First-principles data

We ran r²SCAN+rVV10 shifted to the HSE06 gap on ZrTeS4 [Pmn21] and found that its refractive index at 589 nm (along a) is 5.26, its refractive index at 589 nm (along b) is 5.19 and its refractive index at 589 nm (along c) is 3.22.
When calcium palladium germanide (Ca5Pd2Ge) [No. 140] is calculated with DFT (r2SCAN), the magnetic moment is 0.07 μB per atom.
When Sr2Zn4In3Sn [P-4m2] is calculated with DFT (r2SCAN), the plasma frequency is 5.23 eV, the rms Fermi velocity is 8.77 ×10⁵ m/s, the resistivity times mean free path is 16.3 ×10⁻¹⁶ Ω m², the lowest plasma frequency is 4.00 eV, the highest plasma frequency is 5.74 eV and the resistivity times mean free path along best axis is 13.5 ×10⁻¹⁶ Ω m².
When calcium lanthanum copper selenide (Ca2LaCuSe4) [No. 63] is calculated with r²SCAN+rVV10, the electron effective mass is 0.50 electron masses.
When HoCuPb intermetallic [No. 194] is calculated with DFT (r2SCAN), the width of hyperbolic range is 0.10 eV and the mean interband ε2 from 800 to 2500 nm is 30.
We ran DFT (r2SCAN) on barium copper ruthenium oxide (BaCuRu5O11) [No. 186] and found that its magnetic moment is 0.00 μB per atom.
When InPbIO6 [No. 149] is calculated with DFT (r2SCAN), the distance to the next valence band is 0.91 eV.
We ran DFT (r2SCAN) on the 237Np Mössbauer resonance in lanthanum nickel neptunium oxide (LaNiNpO6) [No. 163] and found that its isomer shift against NpAl2 (Np) is -82 mm/s.
When SrPd2As2 [P4/nmm] is calculated with DFT (r2SCAN), the interband ε2 (0.5 eV) is 76, the interband ε2 (0.75 eV) is 47, the interband ε2 (1 eV) is 32, the interband ε2 (1.25 eV) is 30, the interband ε2 (1.5 eV) is 17 and the interband ε2 (2 eV) is 8.0.
When Bi2Ac5O10Cl [No. 12] is calculated with DFT (r2SCAN), the electron mass (at 15° from the normal to the ab plane) is 1.2 m_e, the electron mass (along b) is 1.3 m_e and the electron mass (at 15° from a) is 5.2 m_e.
We ran r²SCAN+U+rVV10 on cesium rubidium vanadium bromide (Cs3Rb3VBr8) [No. 166] and found that its magnetic moment is 0.20 μB per atom.
When BaGa2Si2 [Pnma] is calculated with DFT (r2SCAN), the plasma frequency is 1.64 eV, the rms Fermi velocity is 4.45 ×10⁵ m/s, the resistivity times mean free path is 87.8 ×10⁻¹⁶ Ω m², the lowest plasma frequency is 1.03 eV, the highest plasma frequency is 2.25 eV and the resistivity times mean free path along best axis is 50.2 ×10⁻¹⁶ Ω m².